We ran HSE06+D3 on GaGeS in R-3m and found that its computed minimum direct energy gap is 0.78 eV, its ρ is 4.48 g/cm^3 and its E_hull (compound itself excluded from the hull) is 59 meV/atom.

We ran r2SCAN+rVV10 on Sc2BeC2 in I4/mmm and found that its ρ is 3.23 g/cm^3, its E_hull (compound itself excluded from the hull) is 81 meV/atom, its cohesive energy of the solid is 6.06 eV/atom and its DOS at E_F is 0.31 per eV per atom.

We ran r²SCAN on CdY2S4 thiospinel (temperature: 300) and found that its κ_L,c(300 K) from DFT (r2SCAN) + phonon BTE is 6.03 W m⁻¹ K⁻¹.

We ran r²SCAN on Sr2Ge2TeO9 in I222 and found that its k²_max (thickness-shear mode) is 6.3 %, its largest transverse piezoelectric stress coefficient e31,f of a film clamped in plane is 0.85 C/m² and its (e31,f²/ε)_max is 6.6 GPa.